First-principles data

| crystal | symmetry | case | theory | remark | result | experimental value |
|---|---|---|---|---|---|---|
| 2H-aluminum phosphide | - | - | PBEsol | - | lattice parameter a 3.865 Å; c 6.346 Å; D_calc 2.344 g/cm^3; average distance from each atom to its closest neighbor 2.369 Å; average distance from P to its 4 nearest neighbors 2.371 Å | AlP (cubic, F-43m): density 2.4 g/cm³ (300 K) |
| GaAlNAs | P3m1 | - | PBE | - | lattice parameter a 3.619 Å; c 6.035 Å; D_calc 4.503 g/cm^3; average distance from each atom to its closest neighbor 2.077 Å; avg. NN distance (Al) 1.888 Å | - |
| boron antimonide | - | atomically thin sheet, two layers, turned 180°, Sb over Sb | rev-vdW-DF2 | - | lattice parameter a 3.716 Å; average distance from each atom to its closest neighbor 2.152 Å; thickness excluding van der Waals radii 4.120 Å | - |
| germanium carbide | - | atomically thin sheet, two layers, parallel, C over C | rev-vdW-DF2 | - | lattice parameter a 3.230 Å; average distance from each atom to its closest neighbor 1.865 Å; thickness excluding van der Waals radii 4.164 Å; centre-to-centre interlayer spacing 4.156 Å | - |
| LiScS2 | P-6m2 | - | PBEsol | - | lattice parameter a 4.348 Å; c 4.997 Å; D_calc 2.355 g/cm^3; average distance from each atom to its closest neighbor 2.498 Å; average distance from S to its 5 nearest neighbors 2.506 Å | - |
| BiSbSe2Te | - | atomically thin sheet, two layers, turned 180°, Se over Se | r2SCAN+D3(BJ) | - | lattice parameter a 4.154 Å; average distance from each atom to its closest neighbor 2.895 Å; thickness excluding van der Waals radii 18.13 Å; centre-to-centre interlayer spacing 10.91 Å | - |
| FeCoPdNi | Pmmm | - | PBEsol | - | lattice parameter a 3.561 Å; cell parameter along the b axis 3.581 Å; c 3.693 Å; D_calc 9.868 g/cm^3; average distance from each atom to its closest neighbor 2.525 Å; average distance from Fe to its 12 nearest neighbors 2.554 Å | - |
| cubic perovskite BTO | - | - | r2SCAN | - | lattice parameter a 3.994 Å; D_calc 6.078 g/cm^3; average distance from each atom to its closest neighbor 2.162 Å; average distance from Ti to its 6 nearest neighbors 1.997 Å | a = 4.012 Å (cubic perovskite, phase stable above 393 K), density 6.017 g/cm³ (cubic, above 393 K) |
| ScSbSe2Te | - | sheet, two layers, parallel, Te over Sb | PBE+D3(BJ) | - | lattice parameter a 3.979 Å; average distance from each atom to its closest neighbor 2.799 Å; thickness excluding van der Waals radii 16.58 Å; centre-to-centre interlayer spacing 9.809 Å | - |
| indium monoselenide | - | atomically thin sheet | PBE+D3(BJ) | - | lattice parameter a 4.027 Å; average distance from each atom to its closest neighbor 2.663 Å; thickness excluding van der Waals radii 5.390 Å | - |
| Bi2Se3 | - | sheet, two layers, turned 180°, Se over Bi | PBE+D3(BJ) | - | lattice parameter a 4.123 Å; average distance from each atom to its closest neighbor 2.899 Å; thickness excluding van der Waals radii 16.68 Å; centre-to-centre interlayer spacing 9.657 Å | - |
| WSSe | - | sheet, two layers, parallel, S over a hollow | PBE+D3(BJ) | - | lattice parameter a 3.218 Å; average distance from each atom to its closest neighbor 2.454 Å; thickness excluding van der Waals radii 9.523 Å; centre-to-centre interlayer spacing 6.261 Å | - |
| rock-salt MgSe | Fm-3m | - | r2SCAN | - | lattice parameter a 5.464 Å; D_calc 4.206 g/cm^3; average distance from each atom to its closest neighbor 2.732 Å; average distance from Se to its 6 nearest neighbors 2.732 Å | a = 5.462 Å (rock salt), density 4.21 g/cm³ (rock salt) |
| HfSTe | - | atomically thin sheet, two layers, parallel, S over S | PBE+D3(BJ) | - | lattice parameter a 3.748 Å; average distance from each atom to its closest neighbor 2.653 Å; thickness excluding van der Waals radii 9.496 Å; centre-to-centre interlayer spacing 6.263 Å | - |
| Cr2S2Se | - | sheet, two layers, parallel, S over Cr | PBE+D3(BJ) | - | lattice parameter a 3.409 Å; average distance from each atom to its closest neighbor 2.247 Å; thickness excluding van der Waals radii 16.35 Å; centre-to-centre interlayer spacing 9.651 Å | - |
| PtClBr | - | atomically thin sheet, two layers, parallel, Br over Br | PBE+D3(BJ) | doubtful | lattice parameter a 3.867 Å; thickness excluding van der Waals radii 7.632 Å | - |